Calculated properties

With r²SCAN+rVV10, we obtain for a Sn monomer on bare InAs(110) (remark: the adatom is metastable, as it's lower once it enters or rearranges the surface) a shortest adatom–As bond length at the global-minimum site of 2.91 Å, a z_ad − z_top(clean) at the lowest-energy site of 0.87 Å, a Bader charge at the lowest-energy site of 0.30 e and a magnitude of the adatom's Hirshfeld magnetic moment (spin only) at the lowest-energy site of 0.00 μB.